Computed values

- SrSi/β-Ga$_{2}$O$_{3}$(100): r2SCAN interfacial energy -3.31 J/m²